| formula | symmetry | functional | mean distance from Cu to its 10 nearest neighbours [Å] |
|---|---|---|---|
| IrNi2Cu2Al5 | #8 | DFT-PBEsol | 2.555 |